First-principles data

## LiSn₂SbTe₄ (P2/m)
r²SCAN+rVV10 results
Bader partial charge averaged over Li sites: 0.90 e
Bader partial charge averaged over Sn sites: 0.71 e
Bader partial charge averaged over Sb sites: 0.56 e
Bader partial charge averaged over Te sites: -0.72 e

## HgCd₂AuO₄ (mercury cadmium gold oxide) (C2/m)
HSE06 hybrid DFT results
computed E_g (direct): 0.25 eV

## Y₂Pd₃Ge₂ (yttrium palladium germanide) (C2/m)
r2SCAN meta-GGA results
imaginary part of the dielectric constant due to interband transitions at 3 eV: 13
imaginary part of the dielectric constant due to interband transitions at 5 eV: 7.3

## NH4AgCl3 (P-4m2)
r2SCAN meta-GGA results
volume: 14 Å^3/atom

## NH₄PH₂Se₂ (Cmme)
r²SCAN+rVV10 results
energy spacing of the two uppermost valence bands: 0.22 eV

## InGaBi intermetallic (P2₁/m)
r²SCAN+rVV10 results
formation energy per atom: 0.1 eV/atom

## CaY₂Pt₂ intermetallic (P4/mbm)
r2SCAN meta-GGA results
imaginary part of the dielectric constant due to interband transitions at 0.5 eV: 74
imaginary part of the dielectric constant due to interband transitions at 0.75 eV: 47
imaginary part of the dielectric constant due to interband transitions at 1 eV: 32
imaginary part of the dielectric constant due to interband transitions at 1.25 eV: 25
imaginary part of the dielectric constant due to interband transitions at 1.5 eV: 21
imaginary part of the dielectric constant due to interband transitions at 2 eV: 12

## CuPtSbS₃ (P2₁2₁2₁)
r2SCAN meta-GGA results
Cu 3d orbital occupancy per atom: 9.7
Cu 3d-band center vs. VBM (occupied states): -2.05 eV
Pt 5d orbital occupancy per atom: 8.6
Pt 5d-band center vs. VBM (occupied states): -3.43 eV
Sb 5s orbital occupancy per atom: 1.9
Sb 5s-band center vs. VBM (occupied states): -8.76 eV